First-principles data

Crystal; Symmetry; Theory; Result
triclinic Fe2MgBa2B2P4O18; P1; r2SCAN+U shifted to the HSE06 gap; "principal index of refraction at λ = 589 nm with vibration direction 48° from c 1.69; refractive index n at 35° from [010] (λ = 589 nm) 1.71; index of refraction at 589 nm along a principal axis tilted 32° from a 1.71"
Rb2WBr4F2; C2/m; HSE06; calculated energy band gap 1.68 eV
orthorhombic Al2GaIr; Cmcm; r²SCAN; "shear modulus μ 36.9 GPa; Young's modulus of elasticity 101 GPa; Poisson ratio 0.37; D_calc 8.15 g/cm3; bulk modulus 130 GPa; elastic anisotropy index Aᵁ 6.2"
tetragonal AuCu3Y2Ge4; P-4m2; r²SCAN; density of electronic states at ε_F 0.36 per eV per atom
orthorhombic CuNiCa; Imma; r²SCAN; "mean Bader atomic volume of calcium 13.0 Å^3; mean Bader atomic volume of nickel 17.6 Å^3; mean Bader atomic volume of copper 17.0 Å^3"
monoclinic Zn6Au5Co; C2/m; r²SCAN; resistivity–mean free path product along the worst axis 19.2 ×10⁻¹⁶ Ω m²
orthorhombic Sn4AgNiSr2; Amm2; r²SCAN; bulk modulus B_0 56 GPa
tetragonal Mo3V5; P4/mmm; r²SCAN; density of electronic states at ε_F 1.05 per eV per atom
orthorhombic Ir5RuNb2; Pbam; r²SCAN; "NN Nb–Ir separation 2.73 Å; NN Nb–Ru separation 2.73 Å; minimum Ir–Ir interatomic distance 2.75 Å"
rhombohedral RbUB2O6; R-3; r2SCAN+U; "4p orbital population per Rb atom (occupied states) 6.0; mean energy of the filled rubidium 4p states measured from the valence band edge -9.07 eV; 6d orbital population per U atom (occupied states) 1.6; mean energy of the filled uranium 6d states measured from the valence band edge -4.23 eV; 5f orbital population per U atom (occupied states) 2.5; mean energy of the filled uranium 5f states measured from the valence band edge -1.52 eV"
trigonal ScBaHO2; P3221; r²SCAN; calculated minimum direct energy gap 4.44 eV
trigonal AgNiAs2; P-3m1; r²SCAN; "reflectivity (450 nm) 55 %; reflectivity (550 nm) 62 %; reflectivity (633 nm) 63 %; reflectivity (650 nm) 63 %"